DFT (PBEsol) run on monoclinic W₃MoGe₂Si₆ [Pm], neutral missing Si atom (next to 4 Ge, 1 Mo, 1 Si and 4 W), 24-atom cell, from the pure elements finished: defect formation enthalpy ΔHf = 2.48 eV
DFT (r2SCAN) run on HfTiPd4Al2 [P-6m2], Si substituting for Al, 1 in 8 finished: N(E) within ~0.4 eV of EF = 0.525 states/eV per atom
BLYP run on MgTi3C [Pm-3m], neutral Mg-on-Ti antisite, 40-atom cell finished: N(E) within ~0.4 eV of EF = 0.728 states/eV per atom
MS1 run on monoclinic Ba₂LaTaO₆ [C2/m], substitutional Pb impurity at the Ta site, 1 in 4 (remark: doubtful: it includes the strain energy of another functional's geometry) finished: ΔE_sub = 9.28 eV
DFT (r2SCAN) run on (110) tetragonal LaY₄Au₅ surface [P4/mmm], 10.0 Å film finished: WF = 3.24 eV
DFT (PBEsol) run on SrRhO6I [P312], neutral Cu interstitial, 27-atom cell (remark: doubtful) finished: computed largest energy gap near the Fermi level = 0.697 eV
DFT (r2SCAN) run on Hf8InGaAl2N4 [Imm2] finished: D_calc = 11.34 g/cm³, mean NN distance = 2.408 Å, lattice constant a = 3.194 Å, lattice parameter b = 28.56 Å, lattice parameter c = 5.528 Å, Ga–neighbour distance averaged over the 12 closest atoms = 3.080 Å
hybrid DFT (HSE06) run on cubic BaAuGe [P2₁3], substitutional Cd impurity at the Au site, 1 in 8 finished: N(E) within ~0.4 eV of EF = 0.381 states/eV per atom
DFT (PBEsol) run on tetragonal Cd₂ZnSeTe₂ [I4̄m2] finished: cell volume per atom = 30.1 Å³/atom
DFT (r2SCAN) run on Pd5Ni [P4/mmm], (101) surface, 7.9 Å film finished: N(E) within ~0.2 eV of EF = 1.058 states/eV per atom, degree of spin polarisation around EF = -61.82 %, maximum spin magnetic moment on a single atom = 1.236 μB
DFT (PBEsol) run on Ni3In [Pm-3m], Si substituting for Ni, 1 in 24 finished: average bond length at the dopant site (12 nearest neighbors) = 2.581 Å, volumetric strain based on volume per atom = 0.451 %
DFT (r2SCAN) run on Y₆Ru₅Ag, thin (001)-oriented layer, about 7 Å thick ({110} on the underlying cubic axes), with Fe for the outermost Ru finished: magnetic moment = 0.59 Bohr magnetons per atom